CoPdNi4 [No. 156]
functional: SevenNet-0 (machine-learned potential)
energy of formation: 0.07 eV per atom

CaZrIr2Al [I-4m2], (100) surface, 8.4 Å film
functional: vdW-DF3-opt1
work function: 3.80 eV

ZrTi3V2C6 [No. 12]
functional: r2SCAN
density of states within about 0.4 eV of the Fermi level: 0.347 states/eV per atom

Nb2Mo3Si10 [No. 69]
functional: HSE06
theoretical band gap: 0.00 eV

MnGa4 [No. 166], Pd_Mn, 1 in 6
functional: HSE06
remark: doubtful: it includes the strain energy of another functional's geometry
substitution energy: -0.50 eV

Nb3W2Mo4 [No. 164]
functional: PBEsol
volume: 16.0 Å³ per atom

Hf5Ru6Sn [No. 71], (001) surface plane, 20.4 Å film
functional: PBEsol
density of states within about 0.2 eV of the Fermi level: 0.389 states/eV per atom

SrMgSn [No. 62], (001) surface plane, 13.1 Å film
functional: PBEsol+D3(BJ)
remark: doubtful: it includes the strain energy of another functional's geometry
surface energy: 1.13 J/m²

V4Cr [No. 166], (10-11) surface plane, 3.4 Å film
functional: r2SCAN
mean distance to the nearest neighbour: 2.208 Å
distance between the film's outermost nuclei: 2.238 Å
shortest distance between two atoms: 2.149 Å

Ba3Zn2Ge4 [C2/m]
functional: HSE06
remark: doubtful: it includes the strain energy of another functional's geometry
energy of formation: -0.57 eV per atom

Ba4Bi2O [No. 11], neutral Li_i, 28-atom cell
functional: PBEsol
theoretical widest gap near the Fermi level: 0.608 eV
theoretical gap between filled and empty levels: 0.000 eV

LaScO3 (lanthanum scandate) [No. 11], (001) surface plane, 12.8 Å film
functional: HISS+SOC
ionization potential: 6.75 eV

HfPt2S3Se3 [No. 156]
functional: HSE12
theoretical widest gap near the Fermi level: 1.018 eV
theoretical gap between filled and empty levels: 1.018 eV

Pd2AgCuIn [No. 160], neutral Ag_In, 35-atom cell
functional: r2SCAN
mean outward shift of the defect site's first shell of neighbours: 0.004 Å
largest shift of a host atom: 0.166 Å

La2Au3Zn6 [No. 157], neutral V_Au, 33-atom cell
functional: HSE06
density of states within about 0.4 eV of the Fermi level: 0.486 states/eV per atom

MgNiO2 [No. 47]
functional: HSE06
theoretical widest gap near the Fermi level: 4.744 eV
theoretical gap between filled and empty levels: 4.744 eV
largest spin moment on one atom: 1.688 μB